DFT results

formula & symmetry & system & functional & remark & N(E) within ~0.2 eV of E$_{F}$ [states/eV per atom] \\
\hline
HfTi$_{2}$Fe (1 1 0) & P4/mmm, tetragonal & thickness t = 8.4 Å & LDA & doubtful & 1.042 \\